Task: estimate the r²SCAN on r²SCAN+rVV10 geometries result for a C atom (bonded to 2 C and S) of intact adsorbed PhSH on hydroxylated (-111) surface of monoclinic HfO<sub>2</sub> with 2.3 terminal and 2.3 bridging OH groups per nm² (at a coverage of 0.76/nm²).
Answer: C Bader charge (ground state) -0.27 e, Bader charge of C with the core hole (hole charge included) -1.24 e and Bader electrons gained by the adsorbate upon core-hole creation (overestimates the charge transfer) 0.14

Q: What does r²SCAN on r²SCAN+rVV10 geometries give for a C atom (in C3H2CoNO4; bonded to O and Co; one of 3 alike) of reacted Co(CO)3(NO) (turned into C3HCoNO4 (with H from the slab, on H and Ru)) on Ru(0001), with a full layer of H in fcc hollows (coverage 0.99 per nm²) (remark: other products may be lower)?
A: The C Bader charge (ground state) is 1.00 e, the Bader charge of C with the core hole (hole charge included) is 0.34 e, the Bader electrons gained by the adsorbate upon core-hole creation (overestimates the charge transfer) is 0.89 and the max–min spread in initial-state C 1s chemical shifts among like atoms is 0.34 eV.

Q: What does r²SCAN on r²SCAN+rVV10 geometries give for a C atom (bonded to 2 H, N and C; one of 3 alike) of intact adsorbed NEt3 on bare (100) face of TiN (at a coverage of 0.86/nm²) (remark: the hole is probably overscreened in this small cell)?
A: The Bader charge of C with the core hole (hole charge included) is -0.78 e and the Bader electrons gained by the adsorbate upon core-hole creation (overestimates the charge transfer) is 0.52.

Q: What does r²SCAN on r²SCAN+rVV10 geometries give for a C atom (in C6H10; bonded to 2 C, and to Si of the surface) of reacted 3-hexyne (inserted into a surface Si-N bond) on amorphous Si3N4 with 4.3 NH2 and 4.3 NH per nm² (coverage 0.86 per nm²) (remark: one small patch, and a learned potential made the glass; the surface is metastable, as it has a lower form; other products may be lower)?
A: The C Bader charge (ground state) is -0.59 e, the Bader charge of C with the core hole (hole charge included) is -1.51 e and the Bader electrons gained by the adsorbate upon core-hole creation (overestimates the charge transfer) is 0.42.

Q: What does r²SCAN (VASP) give for C on Ga's site at the antiphase boundary on (110) in GaSb in F-43m (charge +1)?
A: The net atomic charge of C from Bader analysis, site nearest the fault plane is -1.1 e, the minimum C–Ga separation for the site nearest the fault plane is 2.112 Å, the off-center displacement of C at the site closest to the fault plane is 0.07 Å, the Q<sub>Bader</sub>(C), far from the fault is -1.1 e, the shortest C–Sb bond length far from the fault is 2.312 Å and the off-center displacement of C far from the fault is 0.03 Å.

Q: What does r²SCAN on r²SCAN+rVV10 geometries give for a C atom (bonded to 3 H and C; one of 2 alike) of intact adsorbed HNEt2 on amorphous Al2O3 with 7.2 OH per nm² (coverage 0.90 per nm²) (remark: one small patch, and a learned potential made the glass; the surface is metastable, as it has a lower form)?
A: The C Bader charge (ground state) is 0.01 e, the Bader charge of C with the core hole (hole charge included) is -1.10 e, the Bader electrons gained by the adsorbate upon core-hole creation (overestimates the charge transfer) is 0.08 and the max–min spread in initial-state C 1s chemical shifts among like atoms is 0.20 eV.

Task: estimate the r²SCAN on r²SCAN+rVV10 geometries result for a C atom (in a molecule with no bond to the surface; bonded to 3 H and C; one of 8 alike) of intact adsorbed Hf(NEt2)4 on (101) face of alpha-cristobalite SiO<sub>2</sub> carrying 4.9 hydroxyls per square nanometre as single silanols (at a coverage of 0.61/nm²) (remark: at best metastable, as a reacted form is lower).
Answer: C Bader charge (ground state) -0.02 e, Bader charge of C with the core hole (hole charge included) -1.09 e, Bader electrons gained by the adsorbate upon core-hole creation (overestimates the charge transfer) 0.06 and max–min spread in initial-state C 1s chemical shifts among like atoms 0.39 eV

Task: estimate the r²SCAN on r²SCAN+rVV10 geometries result for a C atom (bonded to 3 H and C; 0.7 Å above the adsorbate-free surface's top heavy atom) of intact adsorbed AlEt3 on pristine am-InGaZnO<sub>4</sub> surface (at a coverage of 0.86/nm²) (remark: one small patch, and a learned potential made the glass; at best metastable, as a reacted form is lower).
Answer: C Bader charge (ground state) 0.01 e, Bader charge of C with the core hole (hole charge included) -1.08 e and Bader electrons gained by the adsorbate upon core-hole creation (overestimates the charge transfer) 0.17

Q: What does r²SCAN on r²SCAN+rVV10 geometries give for a C atom (bonded to O and 2 C) of intact adsorbed hexafluoroacetylacetone (enol) on clean m-ZrO<sub>2</sub>(-111) (at a coverage of 0.75/nm²) (remark: at best metastable, as a reacted form is lower)?
A: The C Bader charge (ground state) is 0.65 e, the Bader charge of C with the core hole (hole charge included) is -0.43 e and the Bader electrons gained by the adsorbate upon core-hole creation (overestimates the charge transfer) is 0.23.

Q: What does r²SCAN on r²SCAN+rVV10 geometries give for a C atom (in C10H9ClHf; bonded to H, 2 C and Hf; one of 7 alike) of reacted HfCp2Cl2 (split into C10H9ClHf (on Mo), H (on Mo) and Cl (on Mo)) on pristine molybdenum (110) substrate (at a coverage of 0.89/nm²) (remark: other products may be lower)?
A: The C Bader charge (ground state) is -0.13 e, the Bader charge of C with the core hole (hole charge included) is -1.30 e, the Bader electrons gained by the adsorbate upon core-hole creation (overestimates the charge transfer) is 0.85 and the max–min spread in initial-state C 1s chemical shifts among like atoms is 0.36 eV.

Task: estimate the r²SCAN on r²SCAN+rVV10 geometries result for a C atom (bonded to 3 H and N; one of 2 alike) of intact adsorbed HNMe2 on Si(100)-(2×1), with one F on each dimer atom (coverage 0.85 per nm²).
Answer: C Bader charge (ground state) 0.26 e, Bader charge of C with the core hole (hole charge included) -0.77 e and Bader electrons gained by the adsorbate upon core-hole creation (overestimates the charge transfer) 0.16

Q: What does r²SCAN on r²SCAN+rVV10 geometries give for a C atom (bonded to 3 H and In; one of 3 alike) of intact adsorbed InMe3 on bare (100) face of MgO (at a coverage of 0.71/nm²)?
A: The C Bader charge (ground state) is -0.47 e, the Bader charge of C with the core hole (hole charge included) is -1.21 e, the Bader electrons gained by the adsorbate upon core-hole creation (overestimates the charge transfer) is 0.12 and the max–min spread in initial-state C 1s chemical shifts among like atoms is 0.10 eV.

Q: What does r²SCAN on r²SCAN+rVV10 geometries give for a C atom (bonded to 3 H and C) of intact adsorbed EtOH on pristine tungsten (110) substrate (at a coverage of 0.88/nm²)?
A: The C Bader charge (ground state) is 0.01 e, the Bader charge of C with the core hole (hole charge included) is -1.13 e and the Bader electrons gained by the adsorbate upon core-hole creation (overestimates the charge transfer) is 0.34.

Task: estimate the r²SCAN on r²SCAN+rVV10 geometries result for a C atom (in C2H5; bonded to 2 H and C, and to Ga of the surface) of reacted ZnEt2 (split into C2H5Zn (on As) and C2H5 (on Ga)) on bare GaAs(110) (coverage 0.74 per nm²) (remark: other products may be lower).
Answer: C Bader charge (ground state) -0.36 e, Bader charge of C with the core hole (hole charge included) -1.17 e and Bader electrons gained by the adsorbate upon core-hole creation (overestimates the charge transfer) 0.41

Task: estimate the r²SCAN on r²SCAN+rVV10 geometries result for a C atom (in C5O5W; bonded to O and W, and to Ni of the surface) of reacted W(CO)6 (split into C5O5W (on Al and Ni) and CO (on Ni)) on bare (110) face of NiAl (at a coverage of 1.08/nm²) (remark: other products may be lower).
Answer: C Bader charge (ground state) 0.42 e, Bader charge of C with the core hole (hole charge included) -0.28 e and Bader electrons gained by the adsorbate upon core-hole creation (overestimates the charge transfer) 1.08

Q: What does r²SCAN give for N on C's site next to interstitial N in 4H-SiC in P63mc (4H polytype, charge 0, on the C site with 4 Si at 1.88 to 1.90 Å, atom: C with 4 Si at 1.90 to 1.92 Å, 3.1 Å from the defect)?
A: The net Bader charge on C in the ground state is -2.71 e and the change in C Bader charge relative to the perfect crystal is 0.02 e.

Q: What does r²SCAN on r²SCAN+rVV10 geometries give for a C atom (bonded to 3 H and C) of intact adsorbed Si(nPr)(OMe)3 on pristine copper (111) substrate (at a coverage of 0.67/nm²)?
A: The C Bader charge (ground state) is 0.11 e.

Task: estimate the r²SCAN on r²SCAN+rVV10 geometries result for a C atom (in C2H6Ga; bonded to 3 H and Ga; one of 2 alike) of reacted GaMe3 (split into C2H6Ga (on Ge) and CH3 (on Si)) on H-terminated Si<sub>0.5</sub>Ge<sub>0.5</sub>(100)-(2×1) (one H per dimer atom) (at a coverage of 0.82/nm²) (remark: one random arrangement of the alloy; other products may be lower).
Answer: C Bader charge (ground state) -0.44 e, Bader charge of C with the core hole (hole charge included) -1.23 e and Bader electrons gained by the adsorbate upon core-hole creation (overestimates the charge transfer) 0.33

Task: estimate the r²SCAN on r²SCAN+rVV10 geometries result for a C atom (bonded to 3 H and Si; one of 3 alike) of intact adsorbed SiMe3(NMe2) on pristine cobalt (0001) substrate (at a coverage of 1.19/nm²).
Answer: C Bader charge (ground state) -0.80 e and max–min spread in initial-state C 1s chemical shifts among like atoms 0.15 eV